At the GW (G0W0 from HSE06) level, BeZn2Se3 [P3m1] (at 1 GPa) shows a theoretical minimum vertical band gap of 3.647 eV.